First-principles data

crystal	symmetry	case	theory	remark	result
Ni7Co2Fe3(001) surface	C2	6.0 Å thick film	BEEF-vdW	doubtful	spin polarization around the Fermi energy -57.97 %
GaCo3Hf3	Cmcm	-	PBEsol	-	DOS within ~0.4 eV of EF 0.812 states/eV per atom
W6NbCN6	P3m1	As at the N position (site 4 of 6), dopant: As, 4.17%	PBEsol	doubtful: this method may have relaxed the cell to another structure than the given one	DOS within ~0.4 eV of EF 0.394 states/eV per atom
MgPt5Ag2	C2/m	-	vdW-DF3-opt2	-	DOS within ~0.4 eV of EF 0.655 states/eV per atom
CdSn4Te5	I4/m	(100) surface, 19.7 Å film	PBEsol	-	surface formation energy 0.30 J/m2
Ga4InP4As	R3m	-	PBEsol+D3(BJ)	doubtful: it includes the strain energy of another functional's geometry	E_form -0.28 eV per atom
BiNiTe(11-20) surface	P3m1	16.0 Å thick film	r2SCAN+rVV10	-	workfunction 4.68 eV
In3GaPSb3	Cm	-	HSE06	-	calculated minimum direct energy gap 0.377 eV; hole effective mass mh* harmonically averaged over directions 0.069 m_e
Pu2SbP	P4/mmm	-	HSE06	-	magnetic moment per atom 2.49 μB/atom
Zn5Hf4Ca	P4/mmm	-	PET-OMAD-S (machine-learned potential)	-	lowest optical phonon frequency at Γ (imaginary shown as negative) 44.90 cm^-1
Ga5MoSc2(100) surface	I4mm	12.3 Å thick film	HSE06	-	calculated energy band gap 0.00 eV
Y4SeS7	P1	-	PBEsol	-	V/N 22.6 Å³/atom